vdW-DF2 run on Ge2SnF8, neutral F vacancy defect (VF) (site 1 of 3) in a sheet, 33-site supercell (remark: doubtful) finished: ionization potential = 6.01 eV
rev-vdW-DF2 run on rhombohedral Ge2O3 (space group R-3), 2D sheet, 2-layer stack finished: ionization potential = 5.93 eV